Computed values

| compound | symmetry | functional | remark | result |
|---|---|---|---|---|
| Sc2Pt4Cu2B | I4/mmm | SevenNet-0 (machine-learned potential) | doubtful: the cell is unstable against strain in DFT | Voigt–Reuss–Hill shear modulus 22.33 GPa; Young's modulus E in the Hill approximation 64.16 GPa; elastic constant C$_{11}$ 216.9 GPa; elastic constant C$_{12}$ 168.2 GPa; elastic constant C$_{13}$ 138.8 GPa; elastic constant C$_{33}$ 202.8 GPa |
| CoRuAg | I4mm | PET-OMat-S (machine-learned potential) | - | Voigt–Reuss–Hill shear modulus 69.95 GPa; Young's modulus E in the Hill approximation 180.1 GPa; elastic constant C$_{11}$ 274.8 GPa; elastic constant C$_{12}$ 75.25 GPa; elastic constant C$_{13}$ 103.1 GPa; elastic constant C$_{33}$ 176.2 GPa |
| Mo$_{2}$Ti$_{3}$Mn | R$\bar{3}$m | SevenNet-l3i5 (machine-learned potential) | - | Voigt–Reuss–Hill shear modulus 30.20 GPa; Young's modulus E in the Hill approximation 84.85 GPa; elastic constant C$_{11}$ 191.7 GPa; elastic constant C$_{12}$ 113.9 GPa; elastic constant C$_{13}$ 137.4 GPa; elastic constant C$_{33}$ 177.5 GPa |
| AgAlSiTeSe$_{3}$ | P1 | PET-OMAD-S (machine-learned potential) | - | Voigt–Reuss–Hill shear modulus 19.53 GPa; Young's modulus E in the Hill approximation 49.57 GPa; highest Γ-point phonon frequency of the simulation cell 401.8 cm^-1; enthalpy of mixing ΔH$_{mix}$ from the I$\bar{4}$ end members AgAlSiTe$_{4}$ and AgAlSiSe$_{4}$ 8.005 meV atom⁻¹; Voigt-Reuss-Hill Poisson ratio ν$_{VRH}$ 0.269; longitudinal sound speed in the polycrystalline material 3.532 km s⁻¹ |
| LiCdSeI | R3m | PET-OMat-S (machine-learned potential) | - | Voigt–Reuss–Hill shear modulus 9.86 GPa; Young's modulus E in the Hill approximation 26.35 GPa; elastic constant C$_{11}$ 48.44 GPa; elastic constant C$_{12}$ 23.42 GPa; elastic constant C$_{13}$ 15.14 GPa; elastic constant C$_{33}$ 40.00 GPa |
| Ti$_{3}$MoN$_{4}$ | P$\bar{6}$m2 | PET-OMAD-S (machine-learned potential) | - | Voigt–Reuss–Hill shear modulus 200.6 GPa; Young's modulus E in the Hill approximation 484.9 GPa; elastic constant C$_{11}$ 527.5 GPa; elastic constant C$_{12}$ 121.6 GPa; elastic constant C$_{13}$ 121.0 GPa; elastic constant C$_{33}$ 741.8 GPa |
| ScNbO$_{4}$ | C2/m | PBEsol | - | Voigt–Reuss–Hill shear modulus 51.72 GPa; Young's modulus E in the Hill approximation 140.4 GPa; Voigt-Reuss-Hill Poisson ratio ν$_{VRH}$ 0.357; longitudinal sound speed in the polycrystalline material 7.524 km s⁻¹; isotropic aggregate V$_{S}$ 3.545 km s⁻¹ |
| NaAg3HfSe4 | P-43m | PET-OMAD-S (machine-learned potential) | - | Voigt–Reuss–Hill shear modulus 7.95 GPa; Young's modulus E in the Hill approximation 22.09 GPa; elastic constant C$_{11}$ 53.08 GPa; elastic constant C$_{12}$ 23.52 GPa; elastic constant C$_{44}$ 5.11 GPa; Voigt-Reuss-Hill Poisson ratio ν$_{VRH}$ 0.390 |
| Sr$_{2}$CaInO | P4/mmm | HSE12s | - | Voigt–Reuss–Hill shear modulus 32.99 GPa; Young's modulus E in the Hill approximation 79.19 GPa; elastic constant C$_{11}$ 69.86 GPa; elastic constant C$_{12}$ 19.22 GPa; elastic constant C$_{13}$ 33.85 GPa; elastic constant C$_{33}$ 92.68 GPa |
| Cu2ZnGeSe4 | I-4 | PET-OMat-S (machine-learned potential) | - | Voigt–Reuss–Hill shear modulus 27.87 GPa; Young's modulus E in the Hill approximation 72.52 GPa; elastic constant C$_{11}$ 84.17 GPa; elastic constant C$_{12}$ 49.52 GPa; elastic constant C$_{13}$ 48.94 GPa; elastic constant C$_{33}$ 83.83 GPa |
| Pd2NiGa | P4/mmm | PET-OMat-S (machine-learned potential) | - | Voigt–Reuss–Hill shear modulus 57.75 GPa; Young's modulus E in the Hill approximation 154.8 GPa; elastic constant C$_{11}$ 228.3 GPa; elastic constant C$_{12}$ 123.2 GPa; elastic constant C$_{13}$ 140.3 GPa; elastic constant C$_{33}$ 194.9 GPa |
| LiSbTe2 | R-3m | PET-OMAD-S+D3(BJ) (machine-learned potential) | - | Voigt–Reuss–Hill shear modulus 22.25 GPa; Young's modulus E in the Hill approximation 56.72 GPa; elastic constant C$_{11}$ 75.00 GPa; elastic constant C$_{12}$ 27.00 GPa; elastic constant C$_{13}$ 30.86 GPa; elastic constant C$_{33}$ 53.77 GPa |
| TaNbSi$_{2}$C$_{4}$ | P3m1 | PET-OMAD-S (machine-learned potential) | - | Voigt–Reuss–Hill shear modulus 71.77 GPa; Young's modulus E in the Hill approximation 192.4 GPa; elastic constant C$_{11}$ 335.2 GPa; elastic constant C$_{12}$ 111.4 GPa; elastic constant C$_{13}$ 139.2 GPa; elastic constant C$_{33}$ 366.5 GPa |
| SrPbCu$_{2}$As$_{2}$ | P$\bar{3}$m1 | PET-OMat-S (machine-learned potential) | - | Voigt–Reuss–Hill shear modulus 33.44 GPa; Young's modulus E in the Hill approximation 84.75 GPa; elastic constant C$_{11}$ 123.4 GPa; elastic constant C$_{12}$ 41.52 GPa; elastic constant C$_{13}$ 38.09 GPa; elastic constant C$_{33}$ 78.06 GPa |
| Y$_{2}$SnS$_{4}$ | C2/m | LDA | - | Voigt–Reuss–Hill shear modulus 25.51 GPa; Young's modulus E in the Hill approximation 66.19 GPa; Voigt-Reuss-Hill Poisson ratio ν$_{VRH}$ 0.297; longitudinal sound speed in the polycrystalline material 4.670 km s⁻¹; isotropic aggregate V$_{S}$ 2.509 km s⁻¹ |
| HfRuTi$_{2}$N$_{2}$ | Pm | PET-MAD-S 1.6 (machine-learned potential) | - | Voigt–Reuss–Hill shear modulus 119.4 GPa; Young's modulus E in the Hill approximation 300.9 GPa; Voigt-Reuss-Hill Poisson ratio ν$_{VRH}$ 0.261; longitudinal sound speed in the polycrystalline material 6.421 km s⁻¹; isotropic aggregate V$_{S}$ 3.654 km s⁻¹; elastic Debye temperature θ$_{D}$ 521.2 K |
| Nb$_{6}$WPt | I4/mmm | MACE-MPA-0 (machine-learned potential) | - | Voigt–Reuss–Hill shear modulus 58.05 GPa; Young's modulus E in the Hill approximation 160.5 GPa; elastic constant C$_{11}$ 304.2 GPa; elastic constant C$_{12}$ 200.0 GPa; elastic constant C$_{13}$ 175.4 GPa; elastic constant C$_{33}$ 341.4 GPa |
| Ti$_{4}$AuAsC$_{2}$ | P$\bar{6}$m2 | MACE-MPA-0 (machine-learned potential) | - | Voigt–Reuss–Hill shear modulus 55.09 GPa; Young's modulus E in the Hill approximation 146.4 GPa; elastic constant C$_{11}$ 253.4 GPa; elastic constant C$_{12}$ 110.5 GPa; elastic constant C$_{13}$ 108.3 GPa; elastic constant C$_{33}$ 159.1 GPa |
| Na4Au2PSb | Amm2 | PET-OMat-S (machine-learned potential) | - | Voigt–Reuss–Hill shear modulus 11.35 GPa; Young's modulus E in the Hill approximation 30.04 GPa; Voigt-Reuss-Hill Poisson ratio ν$_{VRH}$ 0.323; longitudinal sound speed in the polycrystalline material 2.826 km s⁻¹; isotropic aggregate V$_{S}$ 1.444 km s⁻¹; elastic Debye temperature θ$_{D}$ 166.2 K |
| Al$_{3}$GaSb$_{2}$Bi$_{2}$ | Fmm2 | PBEsol | - | Voigt–Reuss–Hill shear modulus 25.78 GPa; Young's modulus E in the Hill approximation 65.46 GPa; highest Γ-point phonon frequency of the simulation cell 312.5 cm^-1; enthalpy of mixing ΔH$_{mix}$ from the P$\bar{4}$m2 end members Ga$_{2}$SbBi and Al$_{2}$SbBi 3.497 meV atom⁻¹; Voigt-Reuss-Hill Poisson ratio ν$_{VRH}$ 0.270; longitudinal sound speed in the polycrystalline material 3.841 km s⁻¹ |
| Lu$_{3}$C$_{2}$ | P$\bar{3}$m1 | MACE-MPA-0 (machine-learned potential) | - | Voigt–Reuss–Hill shear modulus 38.62 GPa; Young's modulus E in the Hill approximation 101.0 GPa; elastic constant C$_{11}$ 186.2 GPa; elastic constant C$_{12}$ 67.00 GPa; elastic constant C$_{13}$ 46.53 GPa; elastic constant C$_{33}$ 117.9 GPa |
| Nb$_{6}$Mn$_{4}$CoPd | I4/mmm | PET-OMat-S (machine-learned potential) | - | Voigt–Reuss–Hill shear modulus 52.21 GPa; Young's modulus E in the Hill approximation 143.4 GPa; elastic constant C$_{11}$ 253.1 GPa; elastic constant C$_{12}$ 156.3 GPa; elastic constant C$_{13}$ 160.5 GPa; elastic constant C$_{33}$ 234.9 GPa |
| Cs$_{3}$RbCu$_{2}$P$_{2}$ | Pm | PET-MAD-S 1.6 (machine-learned potential) | - | Voigt–Reuss–Hill shear modulus 12.89 GPa; Young's modulus E in the Hill approximation 32.94 GPa; Voigt-Reuss-Hill Poisson ratio ν$_{VRH}$ 0.278; longitudinal sound speed in the polycrystalline material 3.087 km s⁻¹; isotropic aggregate V$_{S}$ 1.713 km s⁻¹; elastic Debye temperature θ$_{D}$ 179.3 K |
| Li$_{2}$Sc$_{2}$Se$_{3}$Te | C2 | PET-MAD-S 1.6 (machine-learned potential) | - | Voigt–Reuss–Hill shear modulus 8.85 GPa; Young's modulus E in the Hill approximation 24.12 GPa; Voigt-Reuss-Hill Poisson ratio ν$_{VRH}$ 0.363; longitudinal sound speed in the polycrystalline material 3.451 km s⁻¹; isotropic aggregate V$_{S}$ 1.601 km s⁻¹; elastic Debye temperature θ$_{D}$ 176.5 K |
| Ba$_{2}$STe | R$\bar{3}$m | r2SCAN | - | Voigt–Reuss–Hill shear modulus 21.26 GPa; Young's modulus E in the Hill approximation 53.46 GPa; elastic constant C$_{11}$ 62.76 GPa; elastic constant C$_{12}$ 20.96 GPa; elastic constant C$_{13}$ 26.57 GPa |
| Y2VSbO8 | I-4m2 | PET-OMAD-S (machine-learned potential) | - | Voigt–Reuss–Hill shear modulus 49.22 GPa; Young's modulus E in the Hill approximation 131.1 GPa; elastic constant C$_{11}$ 226.1 GPa; elastic constant C$_{12}$ 54.53 GPa; elastic constant C$_{13}$ 85.41 GPa; elastic constant C$_{33}$ 280.5 GPa |
| Li$_{2}$CdSiSe$_{3}$Te | Cm | PET-OMat-S (machine-learned potential) | - | Voigt–Reuss–Hill shear modulus 14.94 GPa; Young's modulus E in the Hill approximation 38.82 GPa; Voigt-Reuss-Hill Poisson ratio ν$_{VRH}$ 0.299; longitudinal sound speed in the polycrystalline material 3.550 km s⁻¹; isotropic aggregate V$_{S}$ 1.901 km s⁻¹; elastic Debye temperature θ$_{D}$ 213.2 K |
| Ga$_{2}$B$_{2}$As$_{3}$Sb | R3m | MACE-MPA-0 (machine-learned potential) | - | Voigt–Reuss–Hill shear modulus 36.98 GPa; Young's modulus E in the Hill approximation 95.47 GPa; elastic constant C$_{11}$ 130.1 GPa; elastic constant C$_{12}$ 50.28 GPa; elastic constant C$_{13}$ 43.74 GPa; elastic constant C$_{33}$ 149.1 GPa |
| HfRuAl$_{2}$ | F$\bar{4}$3m | LDA | - | Voigt–Reuss–Hill shear modulus 37.54 GPa; Young's modulus E in the Hill approximation 105.0 GPa; elastic constant C$_{11}$ 179.2 GPa; elastic constant C$_{12}$ 170.7 GPa; elastic constant C$_{44}$ 105.5 GPa; Voigt-Reuss-Hill Poisson ratio ν$_{VRH}$ 0.399 |
| Sr4GeS5 | I4/mmm | PET-OMAD-S (machine-learned potential) | - | Voigt–Reuss–Hill shear modulus 32.49 GPa; Young's modulus E in the Hill approximation 81.32 GPa; elastic constant C$_{11}$ 96.42 GPa; elastic constant C$_{12}$ 48.32 GPa; elastic constant C$_{13}$ 19.53 GPa; elastic constant C$_{33}$ 123.5 GPa |
| Ga$_{2}$SSe$_{2}$ | Imm2 | PBEsol | - | Voigt–Reuss–Hill shear modulus 21.35 GPa; Young's modulus E in the Hill approximation 52.59 GPa; Voigt-Reuss-Hill Poisson ratio ν$_{VRH}$ 0.232; longitudinal sound speed in the polycrystalline material 3.621 km s⁻¹; isotropic aggregate V$_{S}$ 2.139 km s⁻¹ |
| K$_{2}$NiF$_{2}$Br$_{2}$ | C2/m | PBEsol | - | Voigt–Reuss–Hill shear modulus 12.54 GPa; Young's modulus E in the Hill approximation 32.36 GPa; maximum local spin moment 1.487 μ_B; Voigt-Reuss-Hill Poisson ratio ν$_{VRH}$ 0.291; longitudinal sound speed in the polycrystalline material 3.400 km s⁻¹; isotropic aggregate V$_{S}$ 1.847 km s⁻¹ |